Calculated properties

LDA run on NaAlSeS [C2, monoclinic] (remark: doubtful: it relaxed to a cell whose proportions differ from the given one's by over 8%) finished: V/N = 21.4 Å^3/atom